First-principles data

HSE06 run on Ca3Be2As2S2 (space group R-3m) finished: theoretical VBM–CBM gap = 1.50 eV
r2SCAN run on YSi3 (space group I4/mmm) finished: shear elastic modulus = 54 GPa, E-modulus = 136 GPa
r2SCAN run on thallium ruthenium oxide Tl12Ru12O41 (space group Imm2) finished: formation energy per atom = -1.05 eV atom⁻¹
r2SCAN run on Sc3AsSe3 (space group I4132) finished: volume = 23.2 A^3/atom
r2SCAN run on Er2RhSi3 (space group Fddd), (001) surface finished: specific surface energy = 1.75 J/m2
r2SCAN run on Al3VO6 (space group R3) finished: bulk modulus B_0 = 247 GPa
r2SCAN run on LiCr2N3 (space group P-3m1) (remark: the magnetic order is undecided) finished: highest magnetic moment on any atom = 1.89 μB, saturation magnetic polarisation J_s = 0.00 T, spin polarization ratio at the Fermi energy (absolute value) = 0.00 %, E(lowest non-FM order) − E(FM) = -1 meV per magnetic atom
r2SCAN run on SrZn3Te4 (space group I-42m), (102) surface finished: specific surface energy = 0.20 J/m2